{"compound": "complex of fluorine with a Ge dangling bond (back-bonded to 2 Ge + 1 O) in the near-interface region of GeO2 on Ge(001)", "system": "0.8 angstroms inside the germanium from interface 1", "method": "HSE06 hybrid DFT", "remark": "one site in one model", "spin-only total magnetic moment of the supercell, charge state 0 [Bohr magnetons]": 0.00, "shortest bond length of the F atom, to Ge, charge state 0 [Å]": 1.734, "IAO charge of the F atom, charge state 0 [e]": -0.51}
{"compound": "TiC (titanium carbide)", "space_group": "Fm-3m, cubic", "system": "anion-plane coherent twin interface on (111)", "method": "r2SCAN meta-GGA", "remark": "rough", "normal displacement across the fault (positive for expansion) [Å]": 0.19}
{"compound": "elementary step CCHCHC(C)CHC* + * → CCHCHCCHC* + C* on Rh(111)", "method": "RPBE//rev-vdW-DF2", "remark": "the saddle has no imaginary mode on a rigid slab; the barrier may be too low, as DFT didn't follow the whole path", "activation energy from the adsorbed reactant [eV]": 1.22}
{"compound": "gas-phase reaction Ir(MeCp)(chd) → Ir(MeCp) + chd", "system": "chd: 1,3-cyclohexadiene", "method": "rev-vdW-DF2//PBE0-D3(BJ)", "remark": "not checked against measurements", "reaction enthalpy at 298 K [kJ/mol]": 452.9}